First-principles data

compound & system & theory & remark & result \\
\hline
freestanding polar orthorhombic (Pmn2_1) HfO$_2$ (010) slab with 6 cation layers & planes indexed using lattice constants 3.4, 5.1, 3.8 Å, after adsorption of 2 H$_2$O on each face of the 26 Å² cell & HSE06 on r2SCAN+rVV10 geometries & not checked against measurements; sensitive to the arrangement of H; the k-mesh can miss a band edge & E$_{ea}$ relative to the bulk conduction-band edge (mean of both sides) 1.27 eV \\
free-standing (011) slab of polar orthorhombic (Pca21) Hf$_{0.5}$Zr$_{0.5}$O$_2$ with 8 cation layers & polar axis along c, alternating Hf and Zr planes, 1 HCl adsorbed per 37 Å² surface cell on each side & one-shot HSE06 on r2SCAN+rVV10 orbitals and geometries & not checked against measurements; it may have no barrier to the lower form; sensitive to the arrangement of H; only metastable; the k-mesh can miss a band edge & electron affinity χ of the positively poled surface 2.89 eV \\
freestanding HfO$_2$ membrane with ($\bar{1}$11) faces and 6 cation layers, derived from the monoclinic P21/c polymorph & Hf-site Lu doping in the second metal layer, 2 Lu and 1 vacant O site per 44 Å² of film, uncapped & one-shot HSE06 on r2SCAN+rVV10 orbitals and geometries & not checked against measurements; includes a move of the O vacancy to the surface; the k-mesh can miss a band edge; 4f levels left out & electron affinity χ on the dopant side 1.65 eV; far-side electron affinity 2.45 eV \\
isolated (11$\bar{2}$0)-oriented La$_2$O$_3$ film with 8 cation layers, taken from the hexagonal P-3m1 structure & planes indexed using lattice constants 3.9, 3.9, 6.1 Å, after adsorption of 2 H$_2$O on each face of the 41 Å² cell & r2SCAN+rVV10 & not checked against measurements; sensitive to the arrangement of H; the k-mesh can miss a band edge & E$_{ea}$ relative to the bulk conduction-band edge (mean of both sides) 0.69 eV \\
a free-standing (111) film of 5 cation layers cut from monoclinic (P21/c) ZrO2 & with 3 HCl taken up on each face per 49 Å² cell & one-shot HSE06 on r2SCAN+rVV10 orbitals and geometries & not checked against measurements; sensitive to the arrangement of H; the k-mesh can miss a band edge & electron affinity averaged over both surfaces 4.24 eV \\
freestanding (111) film of cubic-phase CeO$_2$ (fluorite, space group Fm-3m) with a thickness of 5 cation layers & substitutional NH on O sites, 3 per side per 51 Å² cell & one-shot HSE06 on r2SCAN+rVV10 orbitals and geometries & not checked against measurements; sensitive to the arrangement of H; one-shot gaps come out too wide in this compound; the k-mesh can miss a band edge & E$_{ea}$ relative to the bulk conduction-band edge (mean of both sides) 1.90 eV \\
unsupported 6-cation-layer slab model of the rutile (P42/mnm) GeO$_2$ (101) surface & lateral cell dimensions optimized, as-cut areas used, no adsorbates & r2SCAN+rVV10 & not checked against measurements; the k-mesh can miss a band edge & E$_{ea}$ relative to the bulk conduction-band edge (mean of both sides) 5.52 eV \\